First-principles data

compound, space group, functional, result
LaYIr2B2N2, "P4mm, #99", PET-OMat-S (machine-learned potential), bulk modulus B 197 GPa
Mo-W compound Mo5W4, "P-3m1, #164", r2SCAN meta-GGA, bulk resistivity at room temperature 6.3 μΩ cm